wurtzite aluminum nitride (P6$_{3}$mc), osmium dopant on an aluminum site (OsAl), total magnetic moment 3 μB for q = -2 and 2 μB for q = -3 by r2SCAN (remark: such values missed their lab check) → spectral width of the emission at T = 0 K (h⁺ capture, initial q = -3) 0.46 eV
(Be, Ge) co-doped layered hexagonal GaN with 25% Be and 25% Ge on the cation sites, layers held flat, zero pressure, one Ga$_{24}$Be$_{12}$Ge$_{12}$N$_{48}$ SQS by r2SCAN+rVV10 (remark: not checked against measurements) → energy relative to the wurtzite-type (B4) structure 463.4 meV per formula unit
HfO$_{2}$ in the tetragonal P42/nmc phase with 6.25% calcium and 12.5% tantalum substitution on the cation sublattice, zero pressure, one Hf$_{26}$Ta$_{4}$Ca$_{2}$O$_{64}$ SQS by r2SCAN+rVV10 (remark: the tetragonal cell is distorted, and is tetragonal only on average) → average effective coordination number of O 3.0, average length of bonds to O 2.104 Å
Fe$_{3}$(CO)$_{9}$S$_{2}$ in the solid state, P-1 molecular crystal with 2 formula units in the primitive unit cell by r2SCAN-D4//rev-vdW-DF2 (remark: the same calculation in rev-vdW-DF2 missed its lab check on differences between like compounds; melting and decomposition are ignored; this method overstates metal-organics' vapor pressures, on average over tenfold; a very soft mode may overstate the entropy and pressure) → decimal logarithm of the saturated vapour pressure in Pa at 0 °C -1.3, decimal logarithm of the saturated vapour pressure in Pa at 25 °C 0.3, decimal logarithm of the saturated vapour pressure in Pa at 50 °C 1.8, decimal logarithm of the saturated vapour pressure in Pa at 100 °C 4.0, temperature giving 1 Torr saturation vapor pressure over the solid 330 K
the product complex of the gas-phase reaction Si(OCH3)3(CH2CH2CH3) + SiCl(OSiH3)3 → SiCl(OCH3)2(CH2CH2CH3) + Si(OCH3)(OSiH3)3, singlet; second reactant: a molecular model of a chloride; surface modeled: silica by ωB97M-V//ωB97X-D3(BJ) (remark: not checked against measurements) → H(298 K) − ΣH(free reactants, 298 K) -48.5 kJ mol⁻¹
amorphous InGaZnO$_{4}$ surface with OH at an areal density of 6.9 nm⁻², O atom (in C3H10NOSn; bonded to H and Sn, and to Ga of the surface) of the adsorbed product of the step O-SnMe(NMe2)2* + H2O → O-SnMe(NMe2)(OH)* + HNMe2 (earlier: SnMe(NMe2)3 binds at O-H and loses NMe2 as HNMe2), areal coverage of 0.86 per square nanometer by HSE06 ΔSCF on r2SCAN+rVV10 geometries (remark: not checked against measurements; one small patch, and a learned potential made the glass; the surface is metastable, as it has a lower form; the product may have lower forms) → ΔE$_{B}$(O 1s) relative to O bound to 2 H in H$_{2}$O(g) -3.47 eV
monoclinic hafnium oxide (P2$_{1}$/c), zirconium–oxygen defect pair ($\mathrm{Zr_{Hf}}$–$\mathrm{O_{i}}$), charge +1, spin 1/2, about C1 symmetry, nucleus: Zr with 8 O at 2.10 to 2.29 Å, part of the defect, 2.18 Å from the atom with the most spin by r2SCAN on HSE06 geometries (remark: this charge is never the stable one; the isotropic part lacks core polarization; in a test radical the isotropic part was over 25% off the all-electron value) → Zr-91 spin-dipolar hyperfine constant A$_{dip}$ (A∥ = A$_{iso}$ + 2A_dip) -0.29 MHz
the reaction Cu(acac)2(g) + [Al(N(CH3)2)3]2(g) → Cu(s) + 2 Al(N(CH3)2)2(acac)(g) + 2 CH3NCH2(g) + H2(g), acac: acetylacetonate by r2SCAN+rVV10//rev-vdW-DF2 (remark: this method missed its lab check, putting depositions too far uphill) → electronic energy change of the reaction, ΔE 0.35 eV, reaction free energy at 200 °C with each gas at 1 bar -2.42 eV, reaction free energy at 300 °C with each gas at 1 bar -2.92 eV, reaction free energy at 400 °C with each gas at 1 bar -3.41 eV
amorphous In-Ga-Zn-O (In:Ga:Zn = 2:1:3), H atom (neighbours Zn at 1.66 Å (which has 3 O), Zn at 1.72 Å (3 O); nearest O at 2.77 and 2.97 Å) at an O vacancy holding one H (charge +1; as H on metal; the missing O was bonded to 1 Ga and 3 Zn; nearest metals Zn at 1.8 Å, Zn at 2.0 Å, Zn at 2.3 Å, Ga at 2.9 Å and Zn at 3.4 Å) by LAK on r2SCAN geometries (remark: such values missed their lab check, which had only other elements; a learned potential made the glass) → nuclear quadrupole coupling constant C_Q of ²H 0.049 MHz, EFG tensor asymmetry 0.84
c-boron nitride, iron dopant on a boron site (FeB), charge -1, spin 2, about D2d symmetry, nucleus: Fe with 4 N at 1.84 Å, part of the defect and with the most spin by r2SCAN on HSE06 geometries → Voronoi spin population of the atom 3.209 electrons
molybdenum (Im-3m), ordered alloy with silver at a site fraction x = 1/16 on the molybdenum sublattice, Mo$_{15}$Ag cell in Pm-3m, no net charge, uniaxial-stress tension in [100], other stress components zero by r2SCAN → separation of the neighboring molybdenum atoms pulled apart most under tensile loading to 0% strain 3.213 Å, separation of the neighboring molybdenum atoms pulled apart most under tensile loading to 1% strain 3.250 Å, separation of the neighboring molybdenum atoms pulled apart most under tensile loading to 2.5% strain 3.305 Å, separation of the neighboring molybdenum atoms pulled apart most under tensile loading to 5% strain 3.401 Å, separation of the neighboring molybdenum atoms pulled apart most under tensile loading to 7.5% strain 3.496 Å, separation of the neighboring molybdenum atoms pulled apart most under tensile loading to 10% strain 3.593 Å
diamond cubic silicon, gallium–manganese defect pair ($\mathrm{Ga_{Si}}$–$\mathrm{Mn_{i}}$), charge 0, spin 2, about Cs symmetry, nucleus: Ga with 4 Si at 2.34 to 2.47 Å and 1 Mn at 2.49 Å, part of the defect, 2.49 Å from the atom with the most spin by r2SCAN on HSE06 geometries → Voronoi spin population of the atom 0.057 electrons
bare C54-TiSi2(001), N atom (in C6H18HfN3; bonded to 2 C and Hf) of reacted HfCp(NMe2)3 (split into C6H18HfN3 (on Si and Ti) and C5H5 (on Ti)), coverage 0.64 per nm² by r2SCAN ΔSCF on r2SCAN+rVV10 geometries (remark: not checked against measurements; the thin slab distorts; the surface is metastable, as it has a lower form; other products may be lower; the hole is probably overscreened in this small cell; a charge-transfer final state, so the main line may lie higher) → core-level N 1s binding-energy shift (relative to N bonded to 2 C and Hf in gaseous HfCp(NMe2)3, a mean over 3 such atoms, after adding the adsorbate-free surface's work function) -0.97 eV, final-state (screening) part of the N 1s shift (relative to N bonded to 2 C and Hf in gaseous HfCp(NMe2)3, a mean over 3 such atoms, after adding the adsorbate-free surface's work function) -1.71 eV
Al(C$_{2}$H$_{5}$)$_{3}$* dissociation to Al(C$_{2}$H$_{5}$)$_{2}$* and C$_{2}$H$_{5}$* on the Al-terminated θ-CuAl$_{2}$(001) surface at a precoverage of 6.2 C$_{2}$H$_{5}$ nm⁻², surface cell area 1.46 nm² by harmonic transition-state theory on rev-vdW-DF2 (remark: this method missed its lab check on clean surfaces' barriers; the layer has a lower arrangement that the search missed; the surface itself rearranges; the layer rearranges into a higher form than its reference, and a lower one may exist; may be too fast, as any rise to the separated fragments isn't counted) → log10 of the probability of reaction per impinging gas molecule at 300 °C, provided the layer does not block it -24.0
GeO$_{2}$ (amorphous), reaction Ge-O + CH3OH → Ge-OCH3 + H-O of one molecule with one Ge-O bond, with the molecule sitting beside a single 1.77 Å bond picked because its product lies low, unreacted, with 4 O on the attacked Ge and 2 Ge on the leaving O at 111° to the bond by r2SCAN+rVV10 (remark: a learned potential made the glass; other bonds change too) → leaving-group distance d(Ge–O_lg) at the attacked Ge 1.78 Å, interatomic distance from the attacked Ge center to the O of the reacting molecule 2.01 Å, separation between the incoming molecule's O and the transferred H 0.98 Å, leaving O–transferred H separation 2.34 Å
a-Ga$_{2}$O$_{3}$, O atom (bonded to 3 Ga at 1.83 to 2.10 Å), defect-free, melt-quenched sample 5 by r2SCAN (remark: such values missed their lab check; a learned potential made the glass) → ¹⁷O QCC (C_Q) 2.68 MHz, EFG tensor asymmetry 0.23
single Cr atom adsorbed at an A-type, square-microfaceted step of Au(111) by transition-state theory on r2SCAN+rVV10 (remark: this method missed its lab check on barriers) → hop frequency per pathway along the bottom of the step at 25 °C 190000 s⁻¹, hop frequency per pathway along the bottom of the step at 100 °C 5.8e+06 s⁻¹, hop frequency per pathway along the bottom of the step at 250 °C 2.8e+08 s⁻¹, hop frequency per pathway along the bottom of the step at 400 °C 2.4e+09 s⁻¹
zinc-blende gallium arsenide, zinc interstitial ($\mathrm{Zn_{i}}$), charge state +1, 1 unpaired electron, free-carrier scattering neglected by HSE06 (partly with r2SCAN force constants) + T-matrix and Boltzmann transport (remark: the same calculation in r2SCAN missed its lab check on dopants that give free carriers; the defect's scattering is probably a little low; leaves out scattering by the defect's spin or reorientation; from a small supercell, whose images affect the defect strongly) → critical defect concentration for a 10% drop in κ$_{L}$ at room temperature 1e+19 per cm³, critical defect concentration for a 50% drop in κ$_{L}$ at room temperature 1.7e+20 per cm³
4H-silicon carbide, scandium–titanium defect pair (ScSi–TiSi), 4H polytype, charge 0, spin 1/2, on the quasi-cubic site of Si and the quasi-cubic site of Si, about C1 symmetry, nucleus: Ti with 4 C at 1.93 to 2.02 Å, part of the defect, 5.13 Å from the atom with the most spin by HSE06 → Voronoi spin population of the atom -0.003 electrons, d-orbital spin population in the atom's PAW sphere -0.002 electrons
amorphous In-Ga-Zn-O (In:Ga:Zn = 10:1:1), Ga atom (with a share of the trapped electrons; neighbours O at 1.89, 1.89 and 1.94 Å; nearest metal In at 2.81 Å; 1.58 Å from the defect) at an O vacancy with one H 2.5 Å away (charge -1; as H on metal; the missing O was bonded to 3 In and 1 Ga; the metals nearest to the vacant site are Ga at 1.6 Å, In at 2.1 Å, In at 2.2 Å, In at 2.4 Å and In at 3.6 Å) by LAK on r2SCAN geometries (remark: such values missed their lab check; a learned potential made the glass; the structure isn't a minimum in HSE06; metals trap two of the electrons, and in HSE06 such forms are almost never as stable as charge +1; the sign means little, as η is near 1) → ⁷¹Ga C_Q -18.2 MHz, EFG tensor asymmetry 0.84
the reaction 22 HfSi(s) + Hf(N(CH3)2)4(g) → 11 HfSi2(s) + 8 HfC(s) + 4 HfN(s) + 12 H2(g) by rev-vdW-DF2 (remark: this method missed its lab check, putting depositions too far uphill) → electronic energy change of the reaction, ΔE -8.68 eV, reaction free energy at 200 °C with each gas at 1 bar -17.32 eV, reaction free energy at 300 °C with each gas at 1 bar -18.51 eV, reaction free energy at 400 °C with each gas at 1 bar -19.75 eV
OH-functionalized amorphous SiO$_{2}$ (4.1 groups/nm²), reaction O-H* + O-Zr(OH)3* → (O)2Zr(OH)2* + H2O (condensation; following O-H* + ZrCl4 → O-ZrCl3* + HCl and then O-ZrCl3* + H2O → O-ZrCl2(OH)* + HCl and then O-ZrCl2(OH)* + H2O → O-ZrCl(OH)2* + HCl and then O-ZrCl(OH)2* + H2O → O-Zr(OH)3* + HCl; the grafted Zr is bonded to one O and one OH of the surface), 1.45 nm² supercell by r2SCAN+rVV10 (remark: may be largely strain; one patch of a glass that a learned potential made) → final-state Zr–O bond length (new bond) 2.02 Å
Si$_{2}$H$_{6}$* + Cl* → SiH$_{3}$SiH$_{2}$* + HCl* over the Co/Si-terminated (100) face of CoSi at an initial Cl coverage of 8.5 nm⁻², surface cell area 1.17 nm² by harmonic transition-state theory on RPBE//rev-vdW-DF2 (remark: the surface itself rearranges; the layer rearranges into a higher form than its reference, and a lower one may exist) → log10 of the reverse rate constant in s⁻¹ at 300 °C, per site at unit coverages -0.5
slab model of the antipolar orthorhombic Pbca ZrO$_{2}$ (001) surface (free-standing, 6 cation layers), hkl in the 10.1 × 5.3 × 5.1 Å cell setting, 2 HF/53 Å² adsorbed on each face by r2SCAN+rVV10 (remark: not checked against measurements) → surface energy σ (mean of both faces, relative to the crystal and free HF at 0 K) 0.29 J/m2, E$_{form}$ from bulk monoclinic P21/c and free molecular HF at 0 K 99.8 meV per cation, E$_{rel}$ of the parent crystal (reference: bulk monoclinic P21/c) 21.0 meV per cation
ordered In$_{0.25}$Al$_{0.75}$P (P-43m), palladium interstitial ($\mathrm{Pd_{i}}$), ordered alloy by HSE06 (remark: a lower state may be missing; this method missed its lab check on levels) → luminescence band width at room temperature for capture of an electron by the defect with charge +1 0.29 eV
tetragonal lead titanate (P4mm), lithium dopant on a lead site (LiPb), using elemental reference phases for the atomic chemical potentials by r2SCAN with HSE06 band edges (remark: not checked against measurements) → defect formation energy with E$_{F}$ halfway between the VBM and CBM -1.26 eV, most stable charge state with the Fermi level at midgap -1 e
tungsten disilicide (I4/mmm), iridium dopant on a silicon site (IrSi) by r2SCAN → Bader charge on Ir -1.33 e, magnetic moment on the Ir atom 0 μ_B, trace of the relaxation volume tensor 5.9 Å3, nearest Ir–Si separation 2.48 Å, nearest Ir–W separation 2.63 Å
added fluorine atom in amorphous Ta$_{50}$Si$_{20}$N$_{30}$, in one cell, at the highest saddle of the easiest endless path, with nearby atoms Ta 2.11, Ta 2.17, N 2.31, N 2.37, Ta 2.40, Ta 2.48, Ta 2.65 Å away, without zero-point energy by RPBE on rescaled r2SCAN geometries (remark: not checked against measurements; the glass itself settled at a site, which makes this unsure; a most stable site has a host atom moved to another place, and a lower one may have been missed; for H in metallic glasses such barriers are mostly above the measured ones; a learned potential made the glass) → diffusion energy barrier 1.96 eV
reactant complex of the gas-phase abstraction Cu(Me-amd) + H → Cu(CH3NC(CH3)NCH2) + H2, doublet; Me-amd: N,N'-dimethylacetamidinate by ωB97X-D3(BJ) → d(C–H) for the bond broken by the reaction 1.10 Å, Mayer bond order of the reaction's scissile C–H bond 0.96, H–H distance (bond formed in the reaction) 3.48 Å, bond order (Mayer) of the H-H bond created by the reaction 0.00
ordered Mg$_{0.5}$Zn$_{0.5}$Se (P-4m2), hafnium dopant on a zinc site (HfZn), ordered alloy by r2SCAN+rVV10 with HSE06 band edges (remark: such peaks were too low in GaN) → PL band maximum ħω_max for radiative capture of a VBM hole in charge state +1 1.68 eV
zirconium (P6$_{3}$/mmc), potassium diffusion via vacancies, replacing zirconium, with a zirconium-site vacancy as its partner by r2SCAN → magnetic moment of the potassium atom in the minimum-energy configuration 0 μ_B, relaxation volume in the lowest-energy state -0.4 Å3, shortest K–Zr interatomic distance in the most stable configuration 3.06 Å
amorphous In-Ga-Zn-O (In:Ga:Zn = 2:3:1), O atom (neighbours Ga at 1.92 Å (which has 4 O), Ga at 1.93 Å (4 O), Zn at 2.22 Å (4 O), Zn at 2.25 Å (4 O); 1.72 Å from the defect) at an O vacancy (charge +2; the missing O was bonded to 2 Ga and 1 Zn; nearest metals Ga at 2.0 Å, Zn at 2.1 Å, Zn at 2.7 Å, Ga at 3.2 Å and Ga at 3.2 Å) by HSE06 on r2SCAN geometries (remark: such values missed their lab check; a learned potential made the glass; includes a lasting rearrangement of the glass) → ¹⁷O QCC (C_Q) 3.22 MHz, EFG tensor asymmetry 0.35